SOGGA run on Ta3MoS6Se2 (#44), neutral Se interstitial (Se(i)), 24-atom simulation cell, with respect to the elemental phases (remark: doubtful: it includes the strain energy of another functional's geometry) finished: defect formation energy = 1.14 eV
SOGGA run on K2TeBr4I2 (#12), neutral missing K atom (v(K)), 36-atom simulation cell, with respect to the elemental phases (remark: doubtful: it includes the strain energy of another functional's geometry) finished: defect formation energy = 4.08 eV
PBEsol run on TaMnIrRh (#119), neutral Ir-on-Mn antisite (Ir(Mn)), 32-atom simulation cell, with respect to the elemental phases finished: defect formation energy = -0.34 eV
r2SCAN+D3(BJ)-ATM run on ScGe2TaO8 (#82), neutral missing Ge atom (v(Ge)) (site 2 of 2), 24-atom simulation cell, with respect to the elemental phases finished: defect formation energy = 11.12 eV